Computed values

the gas-phase dissociative electron attachment e⁻ + AsH2Me → AsHMe + H⁻ / ωB97M-V//ωB97X-D3(BJ) (remark: not checked against measurements) / minimum energy thermochemically required for the reaction at 0 K: 2.30 eV
elementary step Ta(NH2)F5* → Ta(NH2)F4* + F* on the N-terminated (10-11) surface of ε-phase TaN / RPBE//rev-vdW-DF2 (remark: this method puts whole depositions too far uphill; a bond is so stretched that an adsorbate may be little more than its pieces) / ΔE of reaction with adsorbates at infinite separation: -2.04 eV